First-principles data

Q: What does PBEsol give for a neutral Hf vacancy (VHf) in CHfN<sub>2</sub>Zr<sub>2</sub> (P3m1) (24-atom cell, from the pure elements)?
A: The E<sub>form</sub> is 5.76 eV.

Q: What does MACE-MPA-0 (machine-learned potential) give for a neutral Sc vacancy (VSc) in Ni<sub>2</sub>ScSi<sub>2</sub> (I4/mmm) (25-atom cell, from the pure elements)?
A: The E<sub>form</sub> is 3.77 eV.

Q: What does PET-OMat-S (machine-learned potential) give for neutral antisite Ca on the Ge sublattice (CaGe) (5-fold site) in Be<sub>2</sub>CaGe<sub>2</sub> (P4/nmm) (30-atom cell, from the pure elements)?
A: The E<sub>form</sub> is 3.27 eV.

Task: estimate the PBE result for neutral antisite Hg on the Cd sublattice (HgCd) (next to 4 S) in Cd<sub>2</sub>HgS<sub>2</sub>Se (P3m1) (24-atom cell, from the pure elements).
Answer: E<sub>form</sub> 1.02 eV

Task: estimate the LDA result for neutral interstitial N (N<sub>i</sub>) in AlCuTi<sub>2</sub> (P4/mmm) (32-atom cell, from the pure elements) (remark: doubtful: it includes the strain energy of another functional's geometry).
Answer: E<sub>form</sub> -3.64 eV

Q: What does PBEsol give for a neutral Li-on-As antisite in LiMnAs (P4/nmm) (24-atom cell, from the pure elements)?
A: The E<sub>form</sub> is 3.99 eV.

Q: What does PBE+D3 give for a neutral Te vacancy (VTe) in Cd<sub>2</sub>SeTe (P-4m2) (32-atom cell, from the pure elements)?
A: The E<sub>form</sub> is 2.49 eV.

Q: What does PBEsol give for a neutral Ir vacancy (VIr) in IrO<sub>4</sub>Ti (Cmmm) (24-atom cell, from the pure elements)?
A: The E<sub>form</sub> is 3.41 eV.

Task: estimate the PBE+D3(BJ) result for neutral antisite Sb on the Se sublattice (SbSe) (3-fold site) in Sb<sub>2</sub>Se<sub>3</sub> (Pnma) (40-atom cell, Se-rich).
Answer: E<sub>form</sub> 1.98 eV

Task: estimate the SevenNet-l3i5 (machine-learned potential) result for neutral antisite Pd on the Se sublattice (PdSe) in PdSe (P-3m1) (36-atom cell, Pd-rich).
Answer: E<sub>form</sub> -0.46 eV

Q: What does PET-OMat-S (machine-learned potential) give for a neutral Zn vacancy (VZn) (site 1 of 5) in CdS<sub>5</sub>SeZn<sub>5</sub> (P3m1) (36-atom cell, from the pure elements)?
A: The E<sub>form</sub> is 3.57 eV.

Q: What does PBEsol give for neutral interstitial O (O<sub>i</sub>) in CGeSi<sub>14</sub> (P-4m2) (32-atom cell, from the pure elements)?
A: The E<sub>form</sub> is -2.97 eV.

Task: estimate the LDA result for a neutral S vacancy (VS) (next to 3 Pt) in PtS<sub>4</sub>Se<sub>2</sub>Sn<sub>2</sub> (P-3m1) (36-atom cell, from the pure elements) (remark: doubtful: it includes the strain energy of another functional's geometry).
Answer: E<sub>form</sub> 2.59 eV

Task: estimate the PBE result for neutral antisite Cl on the Sn sublattice (ClSn) in a sheet of CdCl<sub>6</sub>Sn (32-atom cell, from the pure elements).
Answer: E<sub>form</sub> 7.80 eV

Q: What does PBEsol give for a neutral Al vacancy (VAl) in AlIn<sub>5</sub>Pt<sub>3</sub> (P3m1) (36-atom cell, from the pure elements) (remark: doubtful)?
A: The E<sub>form</sub> is 1.99 eV.

Q: What does PET-OMat-S+D3(BJ) (machine-learned potential) give for neutral interstitial H (H<sub>i</sub>) in elpasolite Cs<sub>2</sub>F<sub>6</sub>NaY (30-atom cell, from the pure elements)?
A: The E<sub>form</sub> is 2.31 eV.